Q: What does hybrid DFT (HSE06) give for Ba2AgInO4 (space group P4/mmm)?
A: The calculated minimum direct band gap is 3.20 eV.

Q: What does r2SCAN+rVV10 give for Ag3MoSe4 (space group P-43m)?
A: The density ρ is 5.27 g/cc, the energy above the convex hull of competing phases is 201 meV per atom, the crystal binding energy relative to isolated atoms is 3.45 eV/atom and the electronic density of states at the Fermi level N(EF) is 0.42 per eV per atom.

Task: estimate the DFT (r2SCAN) result for the (213) surface plane of Mn5SiB2 (space group I4/mcm).
Answer: surface energy per unit area 2.3 J/m2

Task: estimate the hybrid DFT (HSE06) result for BaGa4Se7 (space group Pc).
Answer: formation energy per atom -1.0 eV/atom